Computed values

According to r2SCAN+rVV10, rhombohedral InBi2Se4Cl (space group R3m) has a ΔEf of -0.64 eV/atom. At the at 0 K, the Pockels tensor level, monoclinic TaLaBa2O6 (space group C2/m) shows a maximum clamped Pockels coefficient r^S of 0.00 pm/V, a maximum ratio of clamped n³r to the dielectric constant in the field direction of 0.00 pm/V and a clamped (n³r)_max of 0.0 pm/V. At the r2SCAN+rVV10 level, InGaSeS (space group P-6m2) shows an atomic volume of 25.5 Å3/atom. According to r2SCAN+rVV10, triclinic K2SiTe3 (space group P-1) has a pressure derivative of the average refractive index (dn/dP) of 94.66 10⁻³ per GPa, a maximum stress-optic constant C of 124.91 per TPa, a maximum acousto-optical figure of merit n⁶p²/(ρv³) for longitudinal sound waves of 380.31 10⁻¹⁵ s³/kg and a largest Brillouin scattering figure of merit n⁷p²/ρv of 2600 10⁻⁹ m² s/kg. At the PBEsol level, TlIn3Te2 (space group P3m1) shows a logarithmic average phonon frequency ω_log of 4.6 meV, a London penetration depth λL in the clean limit of 66 nm, a clean-limit coherence length of 586 nm, a superconducting gap variation over the Fermi surface of 46 % and an electron–phonon coupling constant times mean square phonon energy of 32 meV². According to r2SCAN, cubic PdCa2H6 (space group Fm-3m) has a ΔEf of -0.45 eV/atom. At the a learned potential, at 300 K with vibrations, on a structure that the potential relaxed and DFT didn't level, orthorhombic NiSi2P3 (space group Imm2) shows a volume at 300 K from a machine-learned potential including vibrational effects of 17.14 Å3/atom. According to PBE0, tetragonal ZnNiC4N4 (space group I-4m2) has an Eg (PBE0) of 6.05 eV. At the r2SCAN+rVV10 level, monoclinic CsSbO2 (space group C2/c) shows a density of 5.16 g/cm3, a signed distance to the hull of all other phases (positive above) of -39 meV per atom and an E_coh of 4.00 eV/atom. At the AMSET (r2SCAN's bands fitted to HSE06's, with spin-orbit coupling) level, Na3Sc7S12 (space group C2/m) (temperature: 300, bands: hse06, carriers: holes, doping: 19) shows a ratio of POP to total scattering rate for holes in the pristine crystal at T = 300 K of 93 %, a polar optical phonon scattering rate of holes in the pure crystal at 300 K of 69.5 per ps and an AMSET-predicted Seebeck coefficient α at nh = 10¹⁹ cm⁻³ and T = 300 K of 275 μV K⁻¹. According to r2SCAN+rVV10, Zn2TeSe (space group R3m) (remark: without LO-TO splitting) has an ω_max(Γ) of 214 cm-1. According to r2SCAN+rVV10, hexagonal NbNaTe2 (space group P6_3/mmc) has a density of 6.13 g/cm3 and an E_coh of 3.98 eV/atom. According to r2SCAN, triclinic Hf3H2F10 (space group P-1) has a density of 6.84 g/cm3, a signed distance to the hull of all other phases (positive above) of 56 meV per atom and an E_coh of 5.56 eV/atom. At the HSE06 level, rhombohedral VMgCsO4 (space group R3) shows a calculated smallest direct gap of 5.55 eV. At the HSE06 level, tetragonal In2BeSi4As8 (space group I-4) shows a calculated smallest direct gap of 1.46 eV. At the anisotropic Eliashberg theory in r2SCAN level, RhBe6 (space group P-6m2) shows an anisotropic Eliashberg Tc (r2SCAN) of 0.3 K. At the r2SCAN, of the electrons alone level, NbCl5 (space group I4/m) shows an optical anisotropy Δn of 0.092 and a RI of 2.083. At the r2SCAN+rVV10 level, NbSb (space group Cmcm) shows a ΔEf of -0.12 eV/atom. At the r2SCAN level, tetragonal SnBaNa2S4 (space group I-42m) shows an electronic dielectric constant of 4.22, a wavenumber of the lowest optical phonon at the Γ point of 75 cm-1 and a highest zone-centre phonon wavenumber with the longitudinal-optical (LO) correction of 375 cm-1. According to r2SCAN+rVV10, LiRaLaCl6 (space group P3) has a calculated band-gap energy of 4.26 eV. According to r2SCAN, Cs2LiYCl6 (space group P-3m1) has an electronic dielectric constant of 2.76. At the r2SCAN level, IrSiS (space group P21/c) (temperature: 300) shows a phonon thermal conductivity κph in the direction where it is highest, from the Boltzmann equation with r2SCAN at 300 K of 33.54 W/(m K), a lattice thermal conductivity along the least conductive direction at 300 K (BTE, r2SCAN) of 25.36 W/(m K), a ratio of maximum to minimum directional lattice thermal conductivity at 300 K from the Boltzmann transport equation with the r2SCAN functional of 1.32, a mean κ_lat at 300 K with no phonon–isotope scattering (r2SCAN phonon BTE) of 29.97 W/(m K), an average relative linewidth ⟨Γ/ω⟩ at 300 K from the r2SCAN phonon Boltzmann equation of 0.4 % and a wave-like tunneling fraction of the lattice thermal conductivity at 300 K from the Boltzmann transport equation with r2SCAN of 0.0 %. According to HSE06, M-NbYO4 has a magnetization M of 0.00 μ_B/atom. According to isotropic Eliashberg theory in PBEsol, tetragonal Pt3SrAs (space group P4mm) has an isotropic Eliashberg Tc of 6.1 K.